When the (10-10) Mg2Co3Ga surface (P63/mmc) (4.2 Å thin film) is calculated with DFT-PBEsol, the electronic density of states near the Fermi level (within about 0.2 eV) is 1.090 states/eV per atom, the spin polarization near the Fermi level is -60.78 % and the maximum spin magnetic moment on a single atom is 1.498 μ_B.

We ran DFT-PBEsol on the (010) La3Au4Sn2 surface (C2/m) (7.0 Å thin film) and found that its surface energy is 1.18 J m⁻².

When ordered PbS0.6Se0.2Te0.2 (Imm2) is calculated with DFT-r2SCAN, the E_f is -0.63 eV atom⁻¹.

We ran DFT-PBEsol on substitutional Ga on the Si site (Ga_Si) (site 4 of 6) in Si2CGe (Cm) (x_Ga = 5.56%) and found that its electronic density of states near the Fermi level (within about 0.4 eV) is 0.152 states/eV per atom.

When the (11-20) surface of Mg2Au4AgAl (R-3m) (4.5 Å film) is calculated with PET-MAD-S 1.6 (machine-learned potential), the surface energy is 0.94 J m⁻².

When substitutional Cl on the Te site (Cl_Te) (next to 1 Cd and 3 Zn) in Cd3HgZn2Te6 (Pm) (1 in every 12 substituted) is calculated with DFT-HSE06, the calculated largest energy gap near the Fermi level is 1.028 eV and the calculated E_LUMO − E_HOMO is 0.000 eV.

When the (11-20) YInSe2 surface (R3m) (4.0 Å thin film) is calculated with DFT-PBEsol, the ionization potential is 5.24 eV.

We ran r2SCAN+D3(BJ) on SrZnSi (P63/mmc) and found that its mean atomic volume is 23.4 Å3/atom.

When MnPdO4 (C2/m) is calculated with PBEsol+DMFT (remark: not the ground state), the highest long-lived on-site d-electron moment in the paramagnetic (PM) phase is 2.944 μ_B and the highest instantaneous on-site magnetic moment of the d electrons is 3.146 μ_B.

We ran r2SCAN+rVV10 on substitutional Pd on the vanadium site (Pd_V) in zircon-type LuVO4 (1 in every 6 substituted) and found that its total magnetization of the cell is 1 μ_B and its maximum spin magnetic moment on a single atom is 0.322 μ_B.

We ran PET-OMAD-S (machine-learned potential) on a neutral Pt monovacancy (V_Pt) (site 1 of 4) in Nb2Pt9Al (P4/mmm) (24-atom supercell, elemental reference states) and found that its formation energy E_f is 1.75 eV.

When BaSrPdGa (R3m) is calculated with DFT-HSE06 (remark: doubtful: it includes the strain energy of another functional's geometry), the E_f is -0.58 eV atom⁻¹.